When the (110) surface plane of AlSb (8.8 Å film) is calculated with r²SCAN, the calculated smallest direct gap is 1.577 eV. In experiments on bulk AlSb (zincblende, F-43m), the smallest direct gap is 2.3 eV (295 K, critical point E0, electroreflectance). When the (11-20) surface plane of ordered Mg0.5Zn0.5Te (space group R3m, no. 160) (8.8 Å film) is calculated with r2SCAN+D4 (remark: doubtful: it includes the strain energy of another functional's geometry), the surface energy is 0.4 J/m2. When CrFeN2 (space group P3m1, no. 156) is calculated with GGA-PBE (remark: doubtful), the formation energy is -0.2 eV/atom. We ran PET-MAD-S 1.6 (machine-learned potential) on a zinc-for-gold substitution (ZnAu) in W2AuAl5 (space group P4/mmm, no. 123) (1 in 4) and found that its substitution energy is -1.4 eV.